Calculations on tetrakis(ethylmethylamido)hafnium adsorbed on fluorine-terminated TiN(111) with fluorine on every site that the next nitrogen layer would occupy (0.93 nm² periodic slab, gas held at 10 Pa) with transition-state theory on r2SCAN+rVV10 (remark: not checked against measurements; crowded by its periodic images) yield a common logarithm of the fraction of sites occupied by the intact molecule at equilibrium at 250 °C, disregarding reactions of -6.9. With transition-state theory on optB88-vdW//r2SCAN+rVV10, we obtain for bis(N,N'-diisopropylacetamidinato)manganese adsorbed on SiOCH model surface of methylated a-SiO2 (2.8 Si-CH3/nm², 1.4 OH/nm²) (1.45 nm² periodic slab, gas held at 10 Pa) (remark: not checked against measurements; one patch of a glass that a learned potential made; the slab may have a lower form) a common logarithm of the fraction of sites occupied by the intact molecule at equilibrium at 250 °C, disregarding reactions of -2.9. With transition-state theory on rev-vdW-DF2//r2SCAN+rVV10, we obtain for RuO4 adsorbed on hydroxylated monoclinic HfO2(-111) surface with 2.3 terminal and 2.3 bridging OH groups per nm² (1.31 nm² periodic slab, gas held at 10 Pa) (remark: not checked against measurements) a common logarithm of the fraction of sites occupied by the intact molecule at equilibrium at 250 °C, disregarding reactions of -4.2.